Q: What does r²SCAN give for GeSi2C2Sn (P3m1) (remark: doubtful: it includes the strain energy of another functional's geometry)?
A: The heat of formation is 0.11 eV atom⁻¹.

Task: estimate the PBE result for pyrite-type magnesium peroxide.
Answer: heat of formation -1.68 eV atom⁻¹
Experimentally, it has a formation enthalpy of -622 kJ/mol (298 K).

Task: estimate the LDA result for K4ZnPAs (R3m).
Answer: heat of formation -0.44 eV atom⁻¹

Task: estimate the PBE result for TaZrN2 (P4/mmm) (remark: doubtful: it includes the strain energy of another functional's geometry).
Answer: heat of formation -1.28 eV atom⁻¹

Q: What does TPSS give for tungsten triselenide (Pm-3m)?
A: The heat of formation is 0.25 eV atom⁻¹.

Q: What does PET-MAD-S 1.6 (machine-learned potential) give for Hf2Zr3TiN6 (Cm)?
A: The heat of formation is -1.94 eV atom⁻¹.

Q: What does MACE-MPA-0 (machine-learned potential) give for TiWCo6 (P4/mmm)?
A: The heat of formation is -0.19 eV atom⁻¹.

Q: What does MACE-MPA-0+D3(BJ) (machine-learned potential) give for AlB3N3P (Cm)?
A: The heat of formation is -0.64 eV atom⁻¹.

Task: estimate the rev-vdW-DF2 result for Ge2SSe (Pmn21).
Answer: heat of formation -0.31 eV atom⁻¹

Q: What does r²SCAN give for Hg4MgSeTe4 (I-4)?
A: The heat of formation is -0.36 eV atom⁻¹.

Task: estimate the PBEsol result for hexagonal gadolinia (P-3m1).
Answer: heat of formation -3.56 eV atom⁻¹
When Gd2O3 (Ia-3) is measured, the formation enthalpy is -1819.6 kJ/mol (298.15 K).

Task: estimate the PET-MAD-S 1.6 (machine-learned potential) result for Hf2ZrTiSi4 (Pm).
Answer: heat of formation -0.86 eV atom⁻¹

Task: estimate the PBE+D3 result for layered hexagonal AlN (P63/mmc).
Answer: heat of formation -1.35 eV atom⁻¹
When AlN (hexagonal, P63mc) is measured, the formation enthalpy is -318.2 kJ/mol.

Task: estimate the PET-OMat-S (machine-learned potential) result for Cd8STe7 (Pmmm).
Answer: heat of formation -0.29 eV atom⁻¹

Q: What does SCAN give for RuFe2Pt (P4/mmm) (remark: not the ground state; doubtful: it includes the strain energy of another functional's geometry)?
A: The heat of formation is -0.13 eV atom⁻¹.

Q: What does SevenNet-0 (machine-learned potential) give for CuCrTe2 (P-4m2)?
A: The heat of formation is -0.09 eV atom⁻¹.

Q: What does rVV10 give for Ge2Al2Se5 (P-3m1)?
A: The heat of formation is -0.51 eV atom⁻¹.

Q: What does LDA give for AgAuS (Cmcm)?
A: The heat of formation is 0.06 eV atom⁻¹.

Q: What does PET-MAD-S 1.6 (machine-learned potential) give for GeSi5C6 (P3m1)?
A: The heat of formation is -0.22 eV atom⁻¹.

Q: What does PBE give for CsAgMoS4 (F-43m) (remark: doubtful: it includes the strain energy of another functional's geometry)?
A: The heat of formation is -0.52 eV atom⁻¹.

Q: What does r²SCAN+D3(BJ)-ATM give for PTaO4 (Cmcm)?
A: The heat of formation is -2.36 eV atom⁻¹.

Q: What does r²SCAN give for TaNb3C4 (Pmm2) (remark: doubtful: it includes the strain energy of another functional's geometry)?
A: The heat of formation is -0.63 eV atom⁻¹.

Q: What does SevenNet-0 (machine-learned potential) give for Ni2Sn (P63/mmc)?
A: The heat of formation is -0.16 eV atom⁻¹.

Q: What does MACE-MPA-0 (machine-learned potential) give for ZnSiO3 (Imm2) (started as Cm)?
A: The heat of formation is -2.20 eV atom⁻¹.
In experiments on ZnSiO3 (phase not stated), the formation enthalpy is -1260 kJ/mol (298 K).

Task: estimate the PBE result for SnCd2F6 (Cmcm).
Answer: heat of formation -2.19 eV atom⁻¹

Q: What does revTPSS give for PdP6H12O4 (C2/m) (remark: doubtful: it includes the strain energy of another functional's geometry)?
A: The heat of formation is -0.38 eV atom⁻¹.

Q: What does PBE+D3(BJ) give for Sn3S2Se4 (C2/m) (C2/m order with 56% unlike pairs)?
A: The heat of formation is -0.42 eV atom⁻¹.

Q: What does PET-OMat-S (machine-learned potential) give for PbCdS2 (P3m1)?
A: The heat of formation is -0.49 eV atom⁻¹.

Q: What does PBEsol give for HgZnSeTe (R3m)?
A: The heat of formation is -0.33 eV atom⁻¹.

Task: estimate the PBEsol result for Si3C (Pmn21).
Answer: heat of formation 0.14 eV atom⁻¹

Task: estimate the PET-OMAD-S (machine-learned potential) result for Nb2MoRu3Si3 (Amm2).
Answer: heat of formation -0.63 eV atom⁻¹

Task: estimate the PET-MAD-S 1.6 (machine-learned potential) result for Y3GaN4 (P-43m).
Answer: heat of formation -1.32 eV atom⁻¹